At the PBEsol on r2SCAN geometries level, Ti diffusion via vacancies in Al2Au (Fm-3m, No. 225) (substituting for Al, as a complex with a vacant Al site) (remark: not checked against measurements; activation energies built on it missed their lab check) shows a barrier to long-range 3D migration of 1.04 eV and a highest transition-state energy among the impurity hops, referenced to the ground-state impurity–vacancy complex of 0.92 eV.

At the RPBE on r2SCAN geometries level, Bi diffusion via vacancies in Al3Ti (I4/mmm, No. 139) (substituting for Al, as a complex with a vacant Al site) (remark: not checked against measurements; an upper bound; activation energies built on it missed their lab check) shows a migration barrier within the (001) plane of 0.95 eV, an upper-bound activation energy for migration in three dimensions of 1.62 eV and a highest transition-state energy among the impurity hops, referenced to the ground-state impurity–vacancy complex of 0.49 eV.

According to HSE06, Ag diffusing interstitially in wurtzite BeO (path: the lowest for long-range travel within one plane, charge 0) (remark: not checked against measurements) has a diffusion energy barrier of 1.61 eV.

According to PBEsol on r2SCAN geometries, Mn diffusing interstitially in TiSi2 (Cmcm, No. 63) (axes a < c < b) (remark: not checked against measurements) has a migration barrier within the (010) plane of 3.91 eV, an upper-bound activation energy for migration in three dimensions of 3.99 eV and a solution energy at the highest saddle point, relative to bulk Mn of 4.62 eV.

According to r2SCAN, Pd diffusing interstitially in TaN (P-6m2, No. 187) (remark: not checked against measurements) has a migration barrier within the (001) plane of 2.36 eV, an upper-bound activation energy for migration in three dimensions of 3.66 eV, a solution energy at the highest saddle point, relative to bulk Pd of 14.50 eV, a relative energy of the true interstitial configuration, referenced to the most stable configuration with the atom on a host site of 0.25 eV and an interstitial migration energy E_m along a path that never takes a substitutional site of 2.98 eV.

At the RPBE on r2SCAN geometries level, Ga diffusing interstitially in MoN (Pnma, No. 62) (b < c < a) (remark: not checked against measurements; the perfect host can distort, which makes this less sure) shows a diffusion barrier along [010] of 2.16 eV, a migration barrier within the (100) plane of 2.16 eV, a barrier to long-range 3D migration of 3.21 eV, a solution energy at the highest saddle point, relative to bulk Ga of 9.17 eV, a relative energy of the true interstitial configuration, referenced to the most stable configuration with the atom on a host site of 1.40 eV and an interstitial migration energy E_m along a path that never takes a substitutional site of 1.81 eV.

At the r2SCAN level, Li diffusion via vacancies in Ta2C (P-3m1, No. 164) (substituting for Ta, as a complex with a vacant Ta site) (remark: not checked against measurements; activation energies built on it missed their lab check) shows a migration barrier within the (001) plane of 3.69 eV, an upper-bound activation energy for migration in three dimensions of 6.13 eV and a highest transition-state energy among the impurity hops, referenced to the ground-state impurity–vacancy complex of 2.44 eV.

At the optB86b-vdW on r2SCAN geometries level, Ir diffusion via vacancies in WSi2 (I4/mmm, No. 139) (substituting for W, as a complex with a vacant W site) (remark: not checked against measurements; an upper bound; activation energies built on it missed their lab check) shows a migration barrier within the (001) plane of 6.27 eV, an upper-bound activation energy for migration in three dimensions of 8.40 eV and a highest transition-state energy among the impurity hops, referenced to the ground-state impurity–vacancy complex of 3.93 eV.

According to r2SCAN, Ir diffusion via vacancies in MoC (P-6m2, No. 187) (substituting for C, as a complex with a vacant C site) (remark: not checked against measurements; an upper bound; activation energies built on it missed their lab check) has a migration barrier within the (001) plane of 3.24 eV, an upper-bound activation energy for migration in three dimensions of 4.48 eV and a highest transition-state energy among the impurity hops, referenced to the ground-state impurity–vacancy complex of 1.55 eV.

According to optB86b-vdW on r2SCAN geometries, Ir migration by the vacancy mechanism in NbN (P-6m2) (on N's site, paired with a vacancy of N) (remark: not checked against measurements; activation energies built on it missed their lab check) has a migration barrier within the (001) plane of 3.24 eV, an upper-bound activation energy for migration in three dimensions of 4.02 eV and a highest transition-state energy among the impurity hops, referenced to the ground-state impurity–vacancy complex of 3.24 eV.

At the r2SCAN level, In diffusion via vacancies in AlSc (Pm-3m, No. 221) (substituting for Al, as a complex with a vacant Al site) (remark: not checked against measurements; an upper bound; activation energies built on it missed their lab check) shows a barrier to long-range 3D migration of 2.72 eV and a highest transition-state energy among the impurity hops, referenced to the ground-state impurity–vacancy complex of 2.57 eV.

According to PBEsol, the MoSi2(110) surface Mo vacancy (C11b, Mo/Si-terminated) (bulk-terminated surface) (remark: the same calculation in r2SCAN missed its lab check on pure metals' adatoms; a lower path may exist; this ideal face wouldn't be stable in equilibrium) has a diffusion barrier E_m along [-110] of 2.37 eV and a barrier height for migration crosswise to [-110] of 2.49 eV.

According to r2SCAN, Ge diffusing interstitially in BN (F-43m, No. 216) (path: the lowest for long-range travel, charge 0) (remark: not checked against measurements) has a diffusion energy barrier of 6.06 eV, a migration volume (positive if pressure raises the barrier) of -0.3 Å³, a lowest slope of migration energy vs. tensile biaxial strain in the (001) plane among hop orientations of -81 meV/%, a rate of change of the diffusion barrier with equibiaxial tensile strain in the (001) plane, highest value over orientations of 58 meV/%, a (∂E_m/∂ε)_min over orientations, uniaxial stress along [110], tension positive of -129 meV/% and a (∂E_m/∂ε)_max over orientations, uniaxial stress along [110], tension positive of 121 meV/%.

At the RPBE level, interstitial B transport along the Σ3 (111)[1-10] symmetric tilt grain boundary of CsCl-prototype RhAl (remark: not checked against measurements) shows a diffusion barrier along [1-10] of 1.40 eV, a diffusion barrier along [11-2] of 1.40 eV, a lowest activation energy for migration along the boundary minus that in the bulk of 0.81 eV and a migration barrier in the easiest direction minus the bulk's, plus the segregation energy of -2.08 eV.